Task: estimate the r2SCAN+SOC result for Nb₅Si₄ in #193.
Answer: DOS within ~0.4 eV of EF 0.498 states/eV per atom